First-principles data

[r²SCAN] cubic Ga5MgO8 in F-43m: total magnetic moment per atom = 0.00 Bohr magnetons per atom
[r²SCAN] La2Ti2O7 in P21: total magnetic moment per atom = 0.00 Bohr magnetons per atom